Simulation summary

Ba4ZnCuO6 (C2/m)
functional: sX-LDA
net spin moment: 0.08 Bohr magnetons per atom

RbCdCl3 (P6_3/mmc), +1.5% biaxial strain in the (10-10) plane, other dimensions held
functional: HSE06
calculated energy gap: 4.87 eV

Cs2KMoBr4F2 (I4/mmm)
functional: r2SCAN
remark: doubtful: the cell and its end members may not have kept one structure
ΔH_mix relative to Cs2KMoBr6 (Fm-3m) and Cs2KMoF6 (Fm-3m): 23.73 meV/atom

ZrSn3O8 (Immm)
functional: r2SCAN
Hill shear modulus: 97.44 GPa
modulus of elasticity (Hill average): 252.8 GPa
highest Γ-point phonon frequency of the simulation cell: 773.9 cm-1
ΔH_mix relative to SnO2 (P42/mnm) and ZrO2 (P42/mnm): 20.80 meV/atom
ν_VRH: 0.297
vL (polycrystal): 7.244 km s⁻¹

Hf2TaW2N5 (P3m1), on the lattice of Ti2TaW2N5
functional: PBEsol
ρ(300 K): 25.8 uOhm cm

BaSrNb4O12 (P2/m)
functional: MACE-MPA-0 (machine-learned potential)
heat of formation: -2.93 eV atom⁻¹

B2PSb (P-4m2)
functional: HSE06
heat of formation: 0.05 eV atom⁻¹

In2Al2P3As (P-4m2), +3% uniaxial strain along [110], other dimensions held
functional: HSE06
calculated Eg (direct): 1.765 eV
total energy per atom referenced to zero strain: 7.460 meV/atom
uniaxial stress σ (positive in tension): 3.353 GPa

TiNb2C2 (Immm)
functional: PBEsol
volume: 12.6 Å³/atom

CrFe2Ir9 (P-3m1)
functional: PBEsol
volume: 13.4 Å³/atom

Ta2WSiC4 (P3m1), +0.8% biaxial strain in the (0001) plane
functional: r2SCAN
lattice parameter a: 3.277 angstrom
c-axis lattice parameter: 11.15 angstrom
ρ: 9.961 g/cm³
nearest-neighbor distance averaged over all atoms: 1.981 angstrom
d_min(C–first shell): 1.908 angstrom
distance from C to its farthest first-shell neighbor: 2.161 angstrom

Cd2HgSeTe2 (Cm)
functional: HSE12s
calculated Eg (direct): 0.934 eV

PdCoIn2 (Fm-3m)
functional: HSE12s
net spin moment: 0.45 Bohr magnetons per atom

Cd4HgZnS6 (P3m1)
functional: TASK
effective mass of electrons: 0.22 m_0

Au5Al (P-62m)
functional: PET-OMat-S (machine-learned potential)
heat of formation: -0.16 eV atom⁻¹

MgCd3S4 (R3m)
functional: PBEsol
volume: 24.2 Å³/atom